| Crystal | Case | Theory | Remark | Co 2p3/2 BE (vs. E_F, one-point calibration to experiment) [eV] |
|---|---|---|---|---|
| clean Co(0001) | surface Co atom (bonded to 9 Co, and to O of the adsorbate; 0.1 Å above the adsorbate-free surface's top heavy atom; one of 2 alike) beside intact adsorbed butanal, surface coverage 1.19 nm⁻² | RPBE ΔSCF on r2SCAN+rVV10 geometries | its lab check passed, but had no case like this; its calibration, in a metal, may not carry over; about the mean of a spin-split line | 778.15 |